Simulation summary

At the AM05 level, F6LiRbRh (space group P312) shows an elastic constant C44 of 8.41 GPa, a largest spin moment on one atom of 0.649 μB, a Poisson's ratio (Hill average) of 0.323, a longitudinal speed of sound in a polycrystal of 3.179 km/s, a transverse speed of sound in a polycrystal of 1.625 km/s and an elastic Debye temperature of 211.0 K.
At the SevenNet-l3i5 (machine-learned potential) level, CTaTi (space group R3m) shows an elastic constant C44 of 56.91 GPa, a Poisson's ratio (Hill average) of 0.329, a longitudinal speed of sound in a polycrystal of 5.054 km/s, a transverse speed of sound in a polycrystal of 2.550 km/s and an elastic Debye temperature of 356.0 K.
At the SevenNet-l3i5 (machine-learned potential) level, IrPtAg2Al4 (space group P4mm) shows an elastic constant C44 of 7.21 GPa, a Poisson's ratio (Hill average) of 0.447, a longitudinal speed of sound in a polycrystal of 3.732 km/s, a transverse speed of sound in a polycrystal of 1.155 km/s and an elastic Debye temperature of 157.0 K.
At the SevenNet-l3i5 (machine-learned potential) level, Fe2Ga4NiY (space group R-3m) shows an elastic constant C44 of 39.77 GPa, a Poisson's ratio (Hill average) of 0.353, a longitudinal speed of sound in a polycrystal of 4.547 km/s, a transverse speed of sound in a polycrystal of 2.169 km/s and an elastic Debye temperature of 292.4 K.
According to HSE12, AgCaPb2 (space group P4/nmm) has an elastic constant C44 of 7.26 GPa, a Poisson's ratio (Hill average) of 0.384, a longitudinal speed of sound in a polycrystal of 2.557 km/s, a transverse speed of sound in a polycrystal of 1.109 km/s and an elastic Debye temperature of 124.5 K.
At the PET-OMat-S (machine-learned potential) level, Br5NiRb2 (space group I4mm) shows an elastic constant C44 of 5.69 GPa, a Poisson's ratio (Hill average) of 0.302, a longitudinal speed of sound in a polycrystal of 2.165 km/s, a transverse speed of sound in a polycrystal of 1.154 km/s and an elastic Debye temperature of 116.4 K.
At the PET-OMAD-S (machine-learned potential) level, Br5Rb2STa (space group I4mm) shows an elastic constant C44 of 7.62 GPa, a Poisson's ratio (Hill average) of 0.286, a longitudinal speed of sound in a polycrystal of 2.192 km/s, a transverse speed of sound in a polycrystal of 1.200 km/s and an elastic Debye temperature of 126.4 K.
According to EAM (force field), AlCo7MoTa3 (space group P3m1) has an elastic constant C44 of 31.68 GPa, a Poisson's ratio (Hill average) of 0.369, a longitudinal speed of sound in a polycrystal of 4.549 km/s, a transverse speed of sound in a polycrystal of 2.074 km/s and an elastic Debye temperature of 291.1 K.
At the DFT (PBEsol) level, CuF6Y (space group R-3) shows an elastic constant C44 of 40.84 GPa, a largest spin moment on one atom of 1.103 μB, a longitudinal speed of sound in a polycrystal of 3.510 km/s, a transverse speed of sound in a polycrystal of 2.398 km/s and an elastic Debye temperature of 323.6 K.
At the MACE-MPA-0 (machine-learned potential) level, Au2Se (space group P-3m1) shows an elastic constant C44 of 37.68 GPa, a Poisson's ratio (Hill average) of 0.400, a longitudinal speed of sound in a polycrystal of 3.063 km/s, a transverse speed of sound in a polycrystal of 1.252 km/s and an elastic Debye temperature of 154.0 K.
At the PET-OMat-S (machine-learned potential) level, MgIn2SnN4 (space group I-42m) shows an elastic constant C44 of 86.07 GPa, a Poisson's ratio (Hill average) of 0.285, a longitudinal speed of sound in a polycrystal of 5.815 km/s, a transverse speed of sound in a polycrystal of 3.190 km/s and an elastic Debye temperature of 427.2 K.
At the PET-OMat-S (machine-learned potential) level, Al4NiRh2 (space group R-3m) shows an elastic constant C44 of 59.44 GPa, a Poisson's ratio (Hill average) of 0.309, a longitudinal speed of sound in a polycrystal of 6.204 km/s, a transverse speed of sound in a polycrystal of 3.261 km/s and an elastic Debye temperature of 446.0 K.
According to MACE-MPA-0 (machine-learned potential), AsBaO8PSr2 (space group R3m) has an elastic constant C44 of 33.03 GPa, a Poisson's ratio (Hill average) of 0.312, a longitudinal speed of sound in a polycrystal of 5.148 km/s, a transverse speed of sound in a polycrystal of 2.693 km/s and an elastic Debye temperature of 368.5 K.
According to PET-MAD-S 1.6 (machine-learned potential), Pd2Cu3 (space group I4/mmm) has an elastic constant C44 of 100.1 GPa and a Poisson's ratio (Hill average) of 0.376.
According to MACE-MPA-0 (machine-learned potential), C2GaMn4Zn (space group P-6m2) has an elastic constant C44 of 83.95 GPa, a Poisson's ratio (Hill average) of 0.216, a longitudinal speed of sound in a polycrystal of 5.709 km/s, a transverse speed of sound in a polycrystal of 3.435 km/s and an elastic Debye temperature of 508.8 K.
At the DFT (PBEsol) level, Hg3S2Te (space group P63mc) shows an elastic constant C44 of 10.59 GPa, a Poisson's ratio (Hill average) of 0.383, a longitudinal speed of sound in a polycrystal of 2.965 km/s, a transverse speed of sound in a polycrystal of 1.292 km/s and an elastic Debye temperature of 142.4 K.